Ti6NiAs2, film, in (10-10) orientation,, thickness: approx. 12 Å, indexing: ordered cell, substitution: Zr for outermost Ti by DFT (PBEsol) → mean distance to the nearest neighbour 2.518 Å, height between the outermost atoms 10.82 Å, distance from a replaced site to the nearest atom of the rest of the film 2.679 Å